compound & symmetry & functional & result \\
\hline
Ce3Ni2B2N3 & I4/mmm & r2SCAN & imaginary part of the interband dielectric function at 3 eV 9.3; imaginary part of the interband dielectric function at 5 eV 5.6 \\
SrNi6Al12 & R-3m, rhombohedral & r2SCAN & imaginary part of the interband dielectric function at 0.5 eV 79; imaginary part of the interband dielectric function at 0.75 eV 54; imaginary part of the interband dielectric function at 1 eV 38; imaginary part of the interband dielectric function at 1.25 eV 36; imaginary part of the interband dielectric function at 1.5 eV 35; imaginary part of the interband dielectric function at 2 eV 27 \\
TaNb10 & C2/m, monoclinic & r2SCAN & modulus of rigidity (G) 27.7 GPa; elastic modulus 79.1 GPa; Poisson ratio 0.43; crystal density 9.30 g/cm^3; bulk modulus B 177 GPa; A^U 2.4 \\
HfCoRh2 & P4/mmm, tetragonal & r2SCAN & spontaneous magnetization 0.48 T; spin polarization ratio at the Fermi level -50 % \\
BaFe2Si2O7 & P21/c & r2SCAN+U & electron band mass 0.50 m0 \\
Tl2PbCr2O8 & R-3m, rhombohedral & HSE06 & calculated E_g 3.09 eV \\
HoRu2P2 & I4/mmm, tetragonal & r2SCAN & ρ × λ (worst axis) 19.7 ×10⁻¹⁶ Ω m² \\
Ti2NbRh3 & P4/mmm & r2SCAN & ρ × λ (worst axis) 13.9 ×10⁻¹⁶ Ω m² \\
C2H6O & Pc & HSE06 & calculated E_g 7.73 eV \\
HfZrMnCo & F-43m, cubic & r2SCAN + spin-orbit coupling & magnetocrystalline anisotropy K 0.91 MJ/m³; magnetic anisotropy ΔE 0.18 meV per magnetic atom \\
Hf4FeP & P4/mcc & r2SCAN & average net Bader charge per Hf atom 0.81 e; average net Bader charge per Fe atom -1.59 e; average net Bader charge per P atom -1.65 e \\
IrIn4S2 & C2/m, monoclinic & r2SCAN+rVV10 & first-neighbor distance r(In–S) 2.60 angstrom; first-neighbor distance r(Ir–In) 2.60 angstrom \\